Calculated properties

compound; case; functional; remark; result
ruthenium cluster (n = 5) on a bare RuAl(110) substrate; putative global minimum, unreacted with the surface; RPBE; the same calculation in r2SCAN+rVV10 missed its lab check; "energy released per atom when isolated adatoms aggregate into the cluster (positive if exothermic) 0.46 eV; E_detach (one atom to an isolated adatom) 0.44 eV; formation energy per atom relative to the bulk metal 0.96 eV; cluster binding energy per atom with respect to atoms in vacuum (> 0 if bound) 5.02 eV; E_frag (3 + 2 atoms, fragments adsorbed) 1.03 eV"
4-atom Pd cluster on CH₃-covered Si(111) with full coverage of one CH₃ on each top-layer Si atom; putative global minimum, unreacted with the surface; HSE06+D3(BJ)//r2SCAN+rVV10; "the same calculation in r2SCAN+rVV10 missed its lab check; may include a change of the surface itself; an atom lies within the surface; includes the cost of raising sunken adatoms to the surface; a much lower form may have been missed; rests on an intact structure that is metastable against reacting with the surface"; energy released per atom when isolated adatoms aggregate into the cluster (positive if exothermic) -1.49 eV
Al_4 cluster adsorbed on Ru(0001); putative global minimum, unreacted with the surface; RPBE; "the same calculation in r2SCAN+rVV10 missed its lab check; a larger cell may hold a lower, longer shape"; "energy released per atom when isolated adatoms aggregate into the cluster (positive if exothermic) 0.16 eV; E_detach (one atom to an isolated adatom) 0.15 eV; formation energy per atom relative to the bulk metal -0.74 eV; cluster binding energy per atom with respect to atoms in vacuum (> 0 if bound) 3.90 eV; E_frag (2 + 2 atoms, fragments adsorbed) 0.62 eV"
ruthenium cluster (n = 4) on a bare IrO₂(110) substrate; putative global minimum, unreacted with the surface; GGA-PBEsol; "the same calculation in r2SCAN+rVV10 missed its lab check; may include a change of the surface itself; the thin slab distorts"; "energy released per atom when isolated adatoms aggregate into the cluster (positive if exothermic) 1.42 eV; E_detach (one atom to an isolated adatom) 2.65 eV"
clean Ti-terminated TiN(111) surface with an adsorbed Pt_2 cluster; putative global minimum, unreacted with the surface; r2SCAN+rVV10; "this method missed its lab check; the slab's magnetism may be an artefact"; "energy released per atom when isolated adatoms aggregate into the cluster (positive if exothermic) 0.05 eV; E_detach (one atom to an isolated adatom) 0.10 eV; formation energy per atom relative to the bulk metal -1.06 eV; cluster binding energy per atom with respect to atoms in vacuum (> 0 if bound) 7.17 eV"
Pt_3 cluster on the clean α-Al₂O₃(0001) surface; putative global minimum, unreacted with the surface; rev-vdW-DF2; "the same calculation in r2SCAN+rVV10 missed its lab check; the flat form isn't level"; "energy released per atom when isolated adatoms aggregate into the cluster (positive if exothermic) 1.34 eV; E_detach (one atom to an isolated adatom) 2.21 eV; formation energy per atom relative to the bulk metal 2.13 eV"
a 2-atom Ni cluster on monolayer 1T-SnS2; lowest form found, including any reaction with the surface; rev-vdW-DF2; "the same calculation in r2SCAN+rVV10 missed its lab check; an atom lies within the surface; it reacts with the surface, and a lower structure may well be missing"; "energy released per atom when isolated adatoms aggregate into the cluster (positive if exothermic) -0.19 eV; formation energy per atom relative to the bulk metal 0.41 eV"
a 3-atom Cu cluster on monolayer WSe2; lowest form found, unreacted with the surface; GGA-PBEsol; the same calculation in r2SCAN+rVV10 missed its lab check; "energy released per atom when isolated adatoms aggregate into the cluster (positive if exothermic) 0.70 eV; E_detach (one atom to an isolated adatom) 1.05 eV; formation energy per atom relative to the bulk metal 1.99 eV; cluster binding energy per atom with respect to atoms in vacuum (> 0 if bound) 2.08 eV"
a 3-atom Ru cluster on monolayer WS2; lowest form found, unreacted with the surface; GGA-PBEsol; the same calculation in r2SCAN+rVV10 missed its lab check; "energy released per atom when isolated adatoms aggregate into the cluster (positive if exothermic) 1.12 eV; formation energy per atom relative to the bulk metal 3.19 eV; cluster binding energy per atom with respect to atoms in vacuum (> 0 if bound) 4.58 eV"
a 5-atom Ta cluster on a free monolayer of MoS2, with one top S in 16 missing; lowest form found, unreacted with the surface; GGA-PBEsol; "the same calculation in r2SCAN+rVV10 missed its lab check; each separated part has a vacancy of its own; rests on an intact structure that is metastable against reacting with the surface"; "energy released per atom when isolated adatoms aggregate into the cluster (positive if exothermic) -0.15 eV; E_detach (one atom to an isolated adatom) -0.38 eV; E_frag (3 + 2 atoms, fragments adsorbed) 0.89 eV"
Al_6 cluster on a 1T-PtSe₂ monolayer; putative global minimum, unreacted with the surface; r2SCAN+rVV10; "this method missed its lab check; a larger cell may hold a lower, longer shape; rests on an intact structure that is metastable against reacting with the surface"; "energy released per atom when isolated adatoms aggregate into the cluster (positive if exothermic) 0.58 eV; E_detach (one atom to an isolated adatom) 0.92 eV; formation energy per atom relative to the bulk metal 1.14 eV; cluster binding energy per atom with respect to atoms in vacuum (> 0 if bound) 2.60 eV; E_frag (4 + 2 atoms, fragments adsorbed) 1.42 eV; E_frag (3 + 3 atoms, fragments adsorbed) 1.50 eV"
Pt_5 cluster adsorbed on Cu(100); putative global minimum, unreacted with the surface; r2SCAN+rVV10; "this method missed its lab check; a larger cell may hold a lower, longer shape"; "energy released per atom when isolated adatoms aggregate into the cluster (positive if exothermic) 0.37 eV; E_detach (one atom to an isolated adatom) 0.72 eV; formation energy per atom relative to the bulk metal 0.33 eV; cluster binding energy per atom with respect to atoms in vacuum (> 0 if bound) 5.78 eV; E_frag (3 + 2 atoms, fragments adsorbed) 0.67 eV"
a 3-atom Cu cluster on bare TiC(100); lowest form found, unreacted with the surface; RPBE; the same calculation in r2SCAN+rVV10 missed its lab check; "energy released per atom when isolated adatoms aggregate into the cluster (positive if exothermic) 0.52 eV; E_detach (one atom to an isolated adatom) 0.96 eV; formation energy per atom relative to the bulk metal 0.72 eV; cluster binding energy per atom with respect to atoms in vacuum (> 0 if bound) 2.32 eV"
Al_6 cluster adsorbed on Pt(111); putative global minimum, unreacted with the surface; GGA-PBEsol; "the same calculation in r2SCAN+rVV10 missed its lab check; rests on an intact structure that is metastable against reacting with the surface"; "energy released per atom when isolated adatoms aggregate into the cluster (positive if exothermic) -0.14 eV; E_detach (one atom to an isolated adatom) -0.26 eV; formation energy per atom relative to the bulk metal -1.23 eV; cluster binding energy per atom with respect to atoms in vacuum (> 0 if bound) 5.04 eV; E_frag (3 + 3 atoms, fragments adsorbed) -0.44 eV"
Mo_6/h-BN monolayer; putative global minimum, unreacted with the surface; HSE06+D3(BJ)//r2SCAN+rVV10; "the same calculation in r2SCAN+rVV10 missed its lab check; the program warned about an electronic state"; "energy released per atom when isolated adatoms aggregate into the cluster (positive if exothermic) 2.31 eV; cluster binding energy per atom with respect to atoms in vacuum (> 0 if bound) 2.68 eV; E_frag (4 + 2 atoms, fragments adsorbed) 4.27 eV"
Ni_4 cluster on monolayer MoSe₂; putative global minimum, unreacted with the surface; GGA-PBEsol; "the same calculation in r2SCAN+rVV10 missed its lab check; rests on an intact structure that is metastable against reacting with the surface"; "energy released per atom when isolated adatoms aggregate into the cluster (positive if exothermic) 0.06 eV; E_detach (one atom to an isolated adatom) 0.12 eV; formation energy per atom relative to the bulk metal 1.80 eV; cluster binding energy per atom with respect to atoms in vacuum (> 0 if bound) 3.66 eV; E_frag (2 + 2 atoms, fragments adsorbed) 0.39 eV"
Mo_3 cluster adsorbed on Ti(0001); putative global minimum, unreacted with the surface; GGA-PBEsol; "the same calculation in r2SCAN+rVV10 missed its lab check; includes a change of the slab's own moment; rests on an intact structure that is metastable against reacting with the surface; the program warned about an electronic state; the slab's magnetism may be an artefact"; "energy released per atom when isolated adatoms aggregate into the cluster (positive if exothermic) 0.47 eV; E_detach (one atom to an isolated adatom) 0.82 eV"
Sn_3 cluster adsorbed on Ta(110); putative global minimum, unreacted with the surface; r2SCAN+rVV10; this method missed its lab check; "energy released per atom when isolated adatoms aggregate into the cluster (positive if exothermic) 0.24 eV; E_detach (one atom to an isolated adatom) 0.39 eV; cluster binding energy per atom with respect to atoms in vacuum (> 0 if bound) 4.57 eV"
2-atom Ru nanocluster on adsorbate-free beta-Mo₂N(001); putative global minimum, unreacted with the surface; RPBE; "the same calculation in r2SCAN+rVV10 missed its lab check; rests on an intact structure that is metastable against reacting with the surface"; "energy released per atom when isolated adatoms aggregate into the cluster (positive if exothermic) -0.13 eV; E_detach (one atom to an isolated adatom) -0.26 eV; formation energy per atom relative to the bulk metal 1.60 eV; cluster binding energy per atom with respect to atoms in vacuum (> 0 if bound) 4.37 eV"
Mo_4 cluster on α-cristobalite SiO₂(101) (4.9 NH₂/nm²); putative global minimum, unreacted with the surface; HSE06+D3(BJ)//r2SCAN+rVV10; "the same calculation in r2SCAN+rVV10 missed its lab check; the program warned about an electronic state; the surface is metastable, as it has a lower form"; energy released per atom when isolated adatoms aggregate into the cluster (positive if exothermic) 1.71 eV
palladium cluster (n = 4) on a bare AlN(101̄0) substrate; putative global minimum, unreacted with the surface; GGA-PBEsol; the same calculation in r2SCAN+rVV10 missed its lab check; "energy released per atom when isolated adatoms aggregate into the cluster (positive if exothermic) 0.40 eV; E_detach (one atom to an isolated adatom) 0.68 eV; formation energy per atom relative to the bulk metal 0.98 eV; cluster binding energy per atom with respect to atoms in vacuum (> 0 if bound) 3.46 eV; E_frag (2 + 2 atoms, fragments adsorbed) 0.77 eV"
a 3-atom W cluster on Ag(111); lowest form found, unreacted with the surface; r2SCAN+rVV10; "this method missed its lab check; rests on an intact structure that is metastable against reacting with the surface"; "energy released per atom when isolated adatoms aggregate into the cluster (positive if exothermic) 2.40 eV; E_detach (one atom to an isolated adatom) 4.03 eV; formation energy per atom relative to the bulk metal 3.61 eV; cluster binding energy per atom with respect to atoms in vacuum (> 0 if bound) 4.74 eV"
Ag_5 cluster on the clean Ta-terminated θ-TaN(0001) surface; putative global minimum, unreacted with the surface; GGA-PBEsol; the same calculation in r2SCAN+rVV10 missed its lab check; "energy released per atom when isolated adatoms aggregate into the cluster (positive if exothermic) 0.09 eV; E_detach (one atom to an isolated adatom) 0.13 eV; formation energy per atom relative to the bulk metal -0.40 eV; cluster binding energy per atom with respect to atoms in vacuum (> 0 if bound) 3.49 eV; E_frag (3 + 2 atoms, fragments adsorbed) 0.22 eV"
3-atom Ag nanocluster on adsorbate-free beta-Si₃N₄(0001); putative global minimum, unreacted with the surface; rev-vdW-DF2; "the same calculation in r2SCAN+rVV10 missed its lab check; the surface is metastable, as it has a lower form; the flat form isn't level"; "energy released per atom when isolated adatoms aggregate into the cluster (positive if exothermic) 0.27 eV; E_detach (one atom to an isolated adatom) 0.34 eV; formation energy per atom relative to the bulk metal 0.43 eV; cluster binding energy per atom with respect to atoms in vacuum (> 0 if bound) 2.33 eV"